With HSE06, we obtain for NaBiZr2O6 (space group C2/m, monoclinic) a mean distance from the Zr site to its 5 nearest neighbours of 2.052 Å.